{"compound": "intermetallic CaZnGa4", "space_group": "Cmcm", "method": "r2SCAN meta-GGA", "net magnetization [μB/atom]": 0.0}
{"compound": "intermetallic Fe3Co7", "space_group": "P4/mmm", "method": "r²SCAN+rVV10", "calculated density [g/cc]": 8.67, "energy relative to the most stable decomposition products [meV/atom]": 1, "cohesive energy Ec [eV per atom]": 5.10, "density of states at the Fermi energy [per eV per atom]": 0.54}
{"compound": "strontium tantalum nitride (Sr5TaN5)", "space_group": "Pbcm", "method": "HSE06 hybrid DFT", "calculated energy gap [eV]": 2.1}
{"compound": "Cs2IrOCl5", "space_group": "I4mm", "method": "r2SCAN meta-GGA", "calculated energy gap [eV]": 1.5}
{"compound": "potassium palladium oxide (K2PdO2)", "space_group": "Immm", "method": "PBEsol, with HSE06's band energies", "electron momentum scattering time [fs]": 2, "magnitude of the thermoelectric power α for electron doping of 10¹⁸ cm⁻³ within that model [μV/K]": 710, "HSE06 electron DOS effective mass [m₀]": 10.54, "product of the electron mobility and the 3/2 power of the relative DOS effective mass [cm2/V·s]": 54}
{"compound": "indium aluminum nitride (InAl2N3)", "space_group": "P6_3mc", "method": "r2SCAN meta-GGA", "calculated density [g/cc]": 4.84, "cohesive energy Ec [eV per atom]": 5.00}
{"compound": "intermetallic Sc2Zn3Ga3", "space_group": "Pmmm", "method": "r2SCAN meta-GGA", "r2SCAN superconducting coherence length in the clean limit [nm]": 5878, "λL (clean limit, r2SCAN) [nm]": 41, "electron–phonon coupling constant times mean square phonon energy [meV²]": 125.6, "logarithmic average phonon frequency ω_log in r2SCAN [meV]": 15.7}
{"compound": "copper zirconium selenide (Cu2ZrSe3)", "space_group": "C2/m", "method": "HSE06 hybrid DFT", "calculated energy gap [eV]": 1.2}
{"compound": "ordered In1.5Al0.5O3", "space_group": "R3", "method": "r2SCAN meta-GGA", "calculated lowest direct bandgap [eV]": 2.55}
{"compound": "ordered Mg0.5Zn0.5S", "space_group": "Pna2_1", "method": "DD-RSH-CAM with spin-orbit coupling", "calculated DD-RSH-CAM minimum direct gap minus fundamental gap [eV]": 0.00}
{"compound": "Nb3GaN", "space_group": "Cmcm", "system": "temperature: 300, mass of: N, mass: 70.0", "method": "Boltzmann equation in r²SCAN, with N's mass set to 70", "remark": "without scattering by electrons; metallic, and in good metals electrons carry most of the heat; the lattice part leaves out scattering by electrons, so may be too high", "κl,b (300 K, BTE, r2SCAN, mass substitution on one element) [W/(m K)]": 9.73, "c-axis lattice thermal conductivity at room temperature from the Boltzmann transport equation in r2SCAN with the atomic mass of one element altered [W/(m K)]": 13.60}
{"compound": "intermetallic Na3Sn", "space_group": "I4/mmm", "method": "r2SCAN meta-GGA", "cell volume per atom [Å³ per atom]": 28}
{"compound": "intermetallic CaZn5 (11-21)", "space_group": "P6/mmm", "method": "r2SCAN meta-GGA", "γ_surf [J/m2]": 1.0}
{"compound": "BaOs4Sb12 skutterudite", "method": "r2SCAN meta-GGA", "calculated density [g/cc]": 9.41, "energy relative to the most stable decomposition products [meV/atom]": -26, "cohesive energy Ec [eV per atom]": 4.03, "density of states at the Fermi energy [per eV per atom]": 0.76}
{"compound": "Sr2H2Te", "space_group": "P-3m1", "method": "the Bethe-Salpeter equation (on r²SCAN's bands)", "Eb^BSE (lowest singlet exciton) [eV]": 0.370, "singlet–triplet exchange splitting of the lowest exciton [meV]": 47.5, "oscillator strength of the first bright exciton along its strongest polarization direction [per nm³]": 0.5, "total oscillator strength of the lowest bright exciton [per nm³]": 0.32, "energy difference ΔE between the first non-dark singlet state and the lowest singlet state [meV]": 0.000, "first bright exciton energy above S1 [meV]": 0.000}
{"compound": "lithium titanium nitride (Li2TiN2)", "space_group": "P-3m1", "method": "r²SCAN, of the electrons alone, at long wavelengths", "Δn": 0.867, "real part of the refractive index": 2.971}